Simulation summary

ordered Na2AgI2.5Cl0.5 (C2/m) / AM05 / CBM effective mass: 0.26 mₑ
InSbF6 (C2/m), uniaxially strained by -1.5% along [100] / PBEsol (remark: doubtful) / CBM effective mass: 0.57 mₑ
Hg5Se3Te2 (Imm2), at 1 GPa / Stillinger-Weber (force field) / average volume per atom: 30 A^3/atom
Zr3O (P-31c) / r2SCAN / calculated band-gap energy: 0.0 eV
YAgCd (C2/m) / r2SCAN (remark: doubtful: it relaxed to a cell whose proportions differ from the given one's by over 8%) / lowest Γ-point phonon frequency excluding acoustic modes (imaginary reported as negative): 57.11 cm^-1
CsPdO6Br (P312) / PET-OMat-S (machine-learned potential) / average volume per atom: 17 A^3/atom
ScAsS4 (I-4) / LDA / direction-averaged hole mass mh (harmonic mean): 0.740 mₑ
Ta2Ni12Si7 (P-3) / r2SCAN / theoretical density: 8.441 g/cc / mean nearest-neighbour distance: 2.284 Å / unit-cell edge length a: 9.076 Å / c lattice constant: 3.483 Å / mean distance d_avg of the 20 nearest atoms from the Ta site: 2.992 Å
CdGeAs2 (Amm2) / r2SCAN / DOS within ~0.4 eV of EF: 0.252 states/eV per atom
CrRh2Ni9 (P4/mmm) / r2SCAN / average volume per atom: 11 A^3/atom
CaV2Se4 (C2/m) / r2SCAN / mean distance d_avg of the 6 nearest atoms from the Ca site: 2.936 Å
ordered Ge0.5Sn0.25Si0.25O2 (Pmmm), [001] axis strained by +2%, remaining dimensions unchanged / PBEsol / CBM effective mass: 0.23 mₑ
CuScF4 (P-43m), pressurized to 4 GPa / HSE06 / calculated band-gap energy: 2.6 eV
CS2 (Cmce) / HSE06+D3 (remark: doubtful) / CBM effective mass: 1.44 mₑ
Hf5Si3 (P6_3/mcm) / PBEsol / 589 nm reflectivity: 53.41 % / refractive index at 193 nm: 2.260 / extinction coefficient at 193 nm: 2.543
MgScAl6 (P4/mmm), +1% biaxial strain in the (001) plane / MS-B86bl / DOS within ~0.2 eV of EF: 0.423 states/eV per atom / ⟨σ∥⟩ (tension positive): 1.631 GPa
SbNO2F6 (Cmmm), pressurized to 8 GPa / HSE06+D3 / onset energy of strong light absorption (abs. coeff. 10/μm): 6.901 eV / 589 nm reflectivity: 4.404 % / refractive index at 589 nm: 1.531 / extinction coefficient at 589 nm: 0.000 / refractive index at 193 nm: 1.804 / extinction coefficient at 193 nm: 0.017
TaO2 (P21/c) / WC / DOS within ~0.4 eV of EF: 0.179 states/eV per atom
Cs3PSeS2 (Cc) / PBEsol+D3 (remark: doubtful: it includes the strain energy of another functional's geometry) / formation energy per atom: -1.2 eV per atom
BaAg2ZnSb (Imm2) / PET-MAD-S 1.6 (machine-learned potential) (remark: without LO-TO splitting) / highest-frequency Γ mode without LO–TO splitting: 173 cm^-1
CaPbSeS (P4mm) / PBEsol / lowest Γ-point phonon frequency excluding acoustic modes (imaginary reported as negative): 33.58 cm^-1
CrRh (Pmma) / PBEsol+DMFT / highest long-lived on-site d-electron moment in the paramagnetic (PM) phase: 0.566 Bohr magnetons / largest instantaneous d-shell magnetic moment: 2.194 Bohr magnetons / m*/m_band: 1.482
Pd5Ni (C2/m), on the lattice of Pd5Au / HSE06 / magnetic moment: 0.5 Bohr magnetons per atom
Ti2VRuN4 (P-6m2) / PET-OMat-S (machine-learned potential) / formation energy per atom: -0.9 eV per atom
Ga4P3Bi (I-42m) / PBEsol / average volume per atom: 22 A^3/atom
TiMo3Se6Te2 (Imm2) / r2SCAN+D3(BJ) / average volume per atom: 22 A^3/atom
CdHg3S3Te (R3m) / PET-OMat-S (machine-learned potential) (remark: without LO-TO splitting) / highest-frequency Γ mode without LO–TO splitting: 240 cm^-1
CaAgTeI (R-3m) / r2SCAN+D3(BJ) / average volume per atom: 32 A^3/atom
HgScAu (P-62m) / LDA / DOS within ~0.4 eV of EF: 0.699 states/eV per atom
Mg2SnO3 (P2/m) / r2SCAN-L / average volume per atom: 12 A^3/atom
YSH (P-6m2) / HSE06 (remark: doubtful: it includes the strain energy of another functional's geometry) / formation energy per atom: -1.7 eV per atom
SrCaPd2In4Si2 (C2) / HSE06 / calculated band-gap energy: 0.0 eV